Simulation summary

Task: estimate the TASK result for the arsenic vacancy near the interface between HfO$_{2}$ and In-terminated InAs(001) (at 1.9 Å into InAs off interface 1, the cation-terminated InAs (001) upper face bordering HfO$_{2}$, with bonds to 4 In) (remark: one site in one model; a metastable level in HSE06; includes a wider rearrangement of the stack; not converged with the cell's size; the same calculation in HSE06 missed its lab check).
Answer: 0/-1 CTL relative to the InAs VBM 0.48 eV